Simulation summary

Formula & Symmetry & Functional & Volume [Å³ per atom] \\
\hline
sodium hexafluoroindate & Fm-3m & DFT-LDA & 14.3 \\
MgZnSe2 & P3m1 & MACE-MPA-0 (machine-learned potential) & 25.5 \\
WMo3 intermetallic & Immm & DFT (PBEsol) & 15.4 \\
B5AlN6 & P31m & PET-OMat-S (machine-learned potential) & 6.6 \\